FeCoPd2 [Cmmm] was studied in EAM (force field), where its minimum optical phonon frequency ω<sub>min</sub> at the Γ point (imaginary modes negative) equals 55.17 1/cm. BiS [#225] was studied in DFT-PBE, where its average DOS within approximately ±0.2 eV of the Fermi level equals 0.751 states/eV per atom and its mean carrier speed at the Fermi energy equals 8.084 10⁵ m/s. Within SevenNet-0 (machine-learned potential), Al<sub>2</sub>Ga<sub>2</sub>Ce [#139] is found to have a formation energy of -0.44 eV/atom. Within MACE-MPA-0 (machine-learned potential), CoFe<sub>4</sub> [#166] is found to have a V/N of 11.8 Å3/atom. Hf<sub>2</sub>ZrBa<sub>3</sub>O<sub>9</sub> [#123] ((001) plane strained biaxially by +1%, remaining dimensions unchanged) was studied in DFT-PBE, where its average electron effective mass equals 0.51 m_e. AlFeO<sub>3</sub> [#155] was studied in DFT (r2SCAN), where its maximum local spin moment equals 3.786 μB. Experiment gives Al2S3 (P61) a band gap of 4.1 eV (α, 300 K). alpha-Al2S3 [P61] was studied in PBE0@PBE, where its calculated smallest direct gap equals 5.024 eV. Pb<sub>2</sub>ZrBa<sub>3</sub>O<sub>9</sub> [#123] was studied in DFT (r2SCAN) (remark: doubtful), where its average DOS within approximately ±0.4 eV of the Fermi level equals 0.028 states/eV per atom. Within rev-vdW-DF2, PtPdTeSe3 [Pc] (+1% biaxial strain in the (001) plane) is found to have an average DOS within approximately ±0.4 eV of the Fermi level of 0.271 states/eV per atom, an energy difference ΔE with respect to the unstrained lattice of 1.451 meV atom⁻¹ and an avg. in-plane stress (+ = tension) of 1.052 GPa. Within MACE-MPA-0 (machine-learned potential), AlGa<sub>2</sub>GdO<sub>6</sub> [#8] (remark: without LO-TO splitting) is found to have a maximum zone-center phonon frequency (no LO-TO splitting) of 681 1/cm. Within WC, NiPtSi [#194] (P = 10 GPa) is found to have a D(E<sub>F</sub>) of 0.499 states/eV per atom. Within GLLB-SC, Zn<sub>2</sub>CdMgS<sub>4</sub> [#156] (uniaxial strain ε = -3% along [0001]) is found to have a calculated VBM–CBM gap of 3.05 eV. Within DFT-PBEsol, a nanosheet of GaTe (ε<sub>biax</sub> = -2.4% in plane) is found to have an energy difference ΔE with respect to the unstrained lattice of 10.80 meV atom⁻¹ and a mean normal membrane stress (tension positive) of -2.047 N/m. Within HSE06@PBE, WZrO<sub>5</sub> [#107] is found to have a calculated VBM–CBM gap of 3.17 eV. SrCoOS [Pmmm] (at 2 GPa) was studied in DFT-PBE, where its V/N equals 17.9 Å3/atom. PtTiSi [#62] (in the unit cell of ZrPtSi) was studied in PET-MAD-S 1.6 (machine-learned potential), where its Voigt–Reuss–Hill shear modulus equals 58.66 GPa and its Hill-averaged Young's modulus equals 153.2 GPa. Sn3GeO8 [Cmmm] (-3% uniaxial strain along [001]) was studied in PET-MAD-S 1.6 (machine-learned potential), where its energy difference ΔE with respect to the unstrained lattice equals 12.09 meV atom⁻¹ and its stress along the uniaxial loading direction (positive for tension) equals -11.45 GPa. Within PET-MAD-S 1.6 (machine-learned potential), Nb<sub>2</sub>Ti<sub>2</sub>HfN<sub>5</sub> [#166] (uniaxial strain ε = -1.2% along [11-20]) is found to have an energy difference ΔE with respect to the unstrained lattice of 1.240 meV atom⁻¹ and a stress along the uniaxial loading direction (positive for tension) of -3.111 GPa. Within DFT-PBE, a nanosheet of GeSb<sub>2</sub>STe<sub>3</sub> (remark: doubtful) is found to have an ionization potential of 4.93 eV. HfZr<sub>2</sub>N<sub>3</sub> [#71] was studied in PET-OMat-S (machine-learned potential), where its Voigt–Reuss–Hill shear modulus equals 131.0 GPa, its Hill-averaged Young's modulus equals 332.8 GPa, its Poisson's ratio from the Hill-averaged bulk and shear moduli equals 0.270, its polycrystalline longitudinal sound velocity equals 6.684 km/s, its S-wave velocity of the polycrystalline material equals 3.751 km/s and its Debye temperature from elastic constants equals 543.2 K. CrBiO<sub>3</sub> [#155] (uniaxial strain ε = -3% along [0001]) was studied in PET-OMat-S (machine-learned potential), where its minimum optical phonon frequency ω<sub>min</sub> at the Γ point (imaginary modes negative) equals 101.1 1/cm. Within r²SCAN+rVV10, Al3NSb2 [P3m1] (-3.6% biaxial strain in the (0001) plane) (remark: doubtful) is found to have a D(E<sub>F</sub>) of 0.372 states/eV per atom. Within revPBE, A-type Y2O3 [P-3m1] (remark: doubtful: it includes the strain energy of another functional's geometry) is found to have a structural energy difference relative to the Ia-3 form of 83.71 meV atom⁻¹. Within DFT-PBE, TiAs [#225] (-4.5% equibiaxial strain in (001)) is found to have an average DOS within approximately ±0.2 eV of the Fermi level of 0.717 states/eV per atom, a mean carrier speed at the Fermi energy of 4.652 10⁵ m/s, an energy difference ΔE with respect to the unstrained lattice of 78.76 meV atom⁻¹ and an avg. in-plane stress (+ = tension) of -17.98 GPa.